Crystal & Symmetry & System & Theory & Remark & Result \\
\hline
cubic La$_2$O$_3$ & - & Al incorporated on the La sublattice (AlLa), at the 24d position, 6 × O at ⟨d⟩ = 2.45 Å & r²SCAN with HSE06 band edges & the carriers may be the host's own; r2SCAN misplaces the host's 4f levels; a charge may not be stable; the host's gap may be too narrow; the carriers probably lie mostly on the host's atoms & (0/+2) transition level above the valence band 1.09 eV; (0/+2) transition level below the conduction band 3.84 eV \\
glassy GeS$_2$ & - & reaction S-S + H2O → S-OH + H-S of one molecule with one S-S bond, reacting bond 2.06 Å long, chosen for a low transition-state energy, attacked atom S bonded to 1 S and 1 Ge, leaving atom S bonded to 1 S and 1 Ge, angle 100° to the bond & r²SCAN+rVV10 & a learned potential made the glass; the highest of 2 saddles & theoretical electronic gap of the cell at k = 0 in the transition state (TS) 1.43 eV \\
clean Ge(111)-2×2 with adatoms & - & reaction SnCl4(g) → SnCl3* + Cl* (dissociative adsorption; SnCl3 goes to the Ge rest atom and Cl to the Ge adatom) at an adatom and the nearest rest atom (bare Ge and bare Ge), 1.66 nm² cell & rev-vdW-DF2//r²SCAN+rVV10 & not checked against measurements & precursor-state adsorption energy before reaction (negative = bound) -1.10 eV; reaction energy relative to the separated reactants -1.82 eV \\
Mg-doped GaAlAs$_2$ (P-4m2, 1.4×10²¹ cm⁻³, 12.5% of Ga sites substituted) & - & ordered alloy, neutral dopants in a periodic supercell, undoped r2SCAN lattice parameters, without SOC & LAK on r²SCAN geometries & not checked against measurements & conduction valley offset ΔE$_Γ$ from the band edge (undoped host) 0.142 eV; shift of the Γ-point conduction band valley relative to E$_C$ after doping 0.037 eV; energy of the electron valley a fraction 0.94 from Γ toward M, referenced to the CBM, undoped host 0.247 eV; doped-minus-undoped energy of the conduction valley at 0.94 of the way from Γ to M relative to the conduction band edge -0.081 eV \\
alpha-Al$_2$O$_3$ & - & La-Y pair (LaAl–YAl), charge +1, spin 1/2, about C1 symmetry, nucleus: La with 10 O at 2.15 to 3.01 Å, part of the defect, 4.1 Å from the atom with the most spin & r²SCAN on HSE06 geometries & - & atomic spin population (Voronoi partitioning) 0.037 electrons \\
CuCl(110) & - & top Cu atom (originally bonded to 3 Cl) carrying 1 NMe3, 1.60 nm² cell & r²SCAN+rVV10 & the whole slab distorted, so it may not be the real surface & Bader charge on Cu 0.63 e; total Bader charge of the ligands 0.14 e; outward shift of the Cu atom 0.72 angstrom; smallest bond length linking the copper atom to the surface 2.25 angstrom; CN of Cu to the surface (remaining bonds, excluding ligands) 3 \\
reaction Ti(CH3CH(CH3)O)4* → Ti(CH3CH(CH3)O)3(CH3C(CH3)O)* + H* on Si-terminated C54-TiSi2(111) precovered with 8.8 Si per nm² & - & slab cell with a surface area of 1.82 nm² & RPBE//rev-vdW-DF2 & the barrier may be too high, as the path starts above the reactants' lowest state; the search may have missed a lower arrangement of the layer; the reactant is unbound in this method, so this means little & forward activation barrier from the adsorbed reactant 1.68 eV \\
ZnSe & F$\bar{4}$3m, no. 216 & stretched along [110], otherwise unconstrained & DFT (r2SCAN) & - & deformation energy ΔE at 1% strain in tension 0.6 meV/atom; deformation energy ΔE at 2.5% strain in tension 3.6 meV/atom; deformation energy ΔE at 5% strain in tension 13.6 meV/atom; deformation energy ΔE at 7.5% strain in tension 28.9 meV/atom; deformation energy ΔE at 10% strain in tension 48.7 meV/atom; deformation energy ΔE at 12.5% strain in tension 71.9 meV/atom \\